crystal	system	theory	remark	result
amorphous SiO2 with 4.1 OH per nm²	C atom (in a molecule with no bond to the surface; bonded to H, O and C) of intact adsorbed benzaldehyde, coverage 0.69 per nm²	r²SCAN ΔSCF on r²SCAN+rVV10 geometries	not checked against measurements; one small patch, and a learned potential made the glass; the surface is metastable, as it has a lower form; at best metastable, as a reacted form is lower	core-level C 1s binding-energy shift (relative to C bonded to H, O and C in gaseous benzaldehyde) 0.19 eV; initial-state part of the C 1s shift (relative to C bonded to H, O and C in gaseous benzaldehyde) 1.24 eV; final-state (screening) part of the C 1s shift (relative to C bonded to H, O and C in gaseous benzaldehyde) -1.05 eV
hydroxylated (1̄11) face of monoclinic-phase HfO₂ bearing 2.3 terminal and 2.3 bridging OH groups per square nanometer	C atom (in C9H17HfN2O3; bonded to H, 2 C and Hf; one of 5 alike) of the adsorbed product of the step O-Hf(C5H5)(NMe2)2* + O3 → O-Hf(C5H5)(NMe2)(NMeCH2-OOOH)* (earlier: HfCp(NMe2)3 binds at O-H and loses NMe2 as HNMe2), adsorption density 0.76 nm⁻²	r²SCAN ΔSCF on r²SCAN+rVV10 geometries	not checked against measurements; the product may have lower forms	ΔE_B(C 1s) vs. C bonded to H, 2 C and Hf in HfCp(NMe2)3(g) -0.22 eV; initial-state part of the C 1s shift (relative to C bonded to H, 2 C and Hf in gaseous HfCp(NMe2)3) 0.63 eV; final-state (screening) part of the C 1s shift (relative to C bonded to H, 2 C and Hf in gaseous HfCp(NMe2)3) -0.85 eV